Calculated properties

When a single Ru adatom on the Cu(100) surface alloy with 25 at.% Co in the outermost layer is calculated with transition-state theory on RPBE with PBEsol's prefactor (remark: not checked against measurements; the added element's arrangement is assumed; the prefactor is assumed, and may be tenfold off), the rate per path of the adatom exchange mechanism with a surface-layer atom at 25 °C is 110 s⁻¹, the rate per path of the adatom exchange mechanism with a surface-layer atom at 100 °C is 15000 s⁻¹, the rate per path of the adatom exchange mechanism with a surface-layer atom at 250 °C is 4e+06 s⁻¹ and the rate per path of the adatom exchange mechanism with a surface-layer atom at 400 °C is 8.8e+07 s⁻¹.